NbTe₃ in Cmcm
functional: r²SCAN+rVV10
repeat distance per layer in the bulk: 6.77 Å
minimum interatomic separation between neighbouring layers: 3.94 Å

NiSr₃Ba in Pmn2₁
functional: r²SCAN+rVV10
repeat distance per layer in the bulk: 7.41 Å
minimum interatomic separation between neighbouring layers: 4.30 Å

Bi₃Ca₇O₂ in Cmmm
functional: r²SCAN+rVV10
repeat distance per layer in the bulk: 13.16 Å
minimum interatomic separation between neighbouring layers: 3.62 Å

BiGa in P4/nmm
functional: r²SCAN+rVV10
repeat distance per layer in the bulk: 10.27 Å
minimum interatomic separation between neighbouring layers: 4.11 Å

DySI in Pmmn
functional: r²SCAN+rVV10
repeat distance per layer in the bulk: 9.15 Å
minimum interatomic separation between neighbouring layers: 4.22 Å

ScPSe₃S in P-1
functional: r²SCAN+rVV10
repeat distance per layer in the bulk: 6.78 Å
minimum interatomic separation between neighbouring layers: 3.58 Å

AuAgBa₄ in C2/c
functional: r²SCAN+rVV10
repeat distance per layer in the bulk: 9.30 Å
minimum interatomic separation between neighbouring layers: 4.66 Å

Sr6PN in C2/m
functional: r²SCAN+rVV10
repeat distance per layer in the bulk: 6.48 Å
minimum interatomic separation between neighbouring layers: 4.46 Å

ScPS₄ in P2₁/c
functional: r²SCAN+rVV10
repeat distance per layer in the bulk: 6.76 Å
minimum interatomic separation between neighbouring layers: 3.63 Å

Zr₂NiSe₆ in C2/m
functional: r²SCAN+rVV10
repeat distance per layer in the bulk: 6.57 Å
minimum interatomic separation between neighbouring layers: 3.58 Å

V2O5 in Pnma
functional: r²SCAN+rVV10
repeat distance per layer in the bulk: 4.52 Å
minimum interatomic separation between neighbouring layers: 2.85 Å

NbAsSe₅ in P2₁/m
functional: r²SCAN+rVV10
repeat distance per layer in the bulk: 8.28 Å
minimum interatomic separation between neighbouring layers: 3.27 Å